- Ta<sub>3</sub>Mo<sub>12</sub>Co (space group Pm-3m), double counting: fixed, bands: r2scan, kelvin: 600: r²SCAN+DMFT at 600 K with a fixed double counting, paramagnetic DMFT gap in the paramagnetic phase 0.0 eV, mass enhancement m*/m from DFT+DMFT 1.50, DMFT Sommerfeld coefficient C<sub>el</sub>/T per formula unit 65.7 mJ/(mol K²), largest PM-state long-lived site magnetic moment along one axis calculated with DMFT 0.90 μB, maximum DMFT instantaneous local moment √⟨m_z²⟩ 1.73 μB